First-principles data

With PBEsol on HSE06 geometries, we obtain for Zn on Ga's site next to Zn on Ga's site in InGaZnO4 in P2/m (Ga and Zn ordered in rows, charge 0, spin 1, about C2h symmetry, nucleus: In with 6 O at 2.16 to 2.21 Å, 3.27 Å from the atom with the most spin, mean of 2 alike) (remark: a mean over unlike nuclei or directions; not a gapped ground state in this method; the isotropic part lacks core polarization) an A_iso(¹¹⁵In) of -17.0 MHz and an axial hyperfine parameter b for indium-115 (with A∥ = a + 2b) of -0.12 MHz.
Calculations on the vacancy-Ga pair (v_In–Ga_In) in bixbyite In2O3 (charge 0, spin 1/2, on the In site with 6 O at a mean 2.19 Å and the In site with 6 O at a mean 2.19 Å, about C1 symmetry, nucleus: In with 6 O at 2.13 to 2.44 Å, 3.28 Å from the atom with the most spin) with PBEsol on HSE06 geometries (remark: the isotropic part lacks core polarization) yield an A_iso(¹¹⁵In) of -36.8 MHz and an axial hyperfine parameter b for indium-115 (with A∥ = a + 2b) of 0.84 MHz.